Simulation summary

KCr₃O₈ [C2/m], uniaxial strain ε = +2% along [001] by DFT (LDA) => net magnetization 0.2 μB per atom